| Formula | Symmetry | System | experiment | Method | Vacuum work function [eV] |
|---|---|---|---|---|---|
| Hf2Zr2C3 | C2/c | (001) surface | - | r²SCAN | 3.41 |
| ζ-Fe2N-type CW2(111) slab | - | - | CW2 (phase not stated): work function = 3.85 eV (polycrystal, carburised W wire, phase presumed CW2, Richardson constant A = 0.35 A/cm2/K2, thermionic emission) | r²SCAN | 4.17 |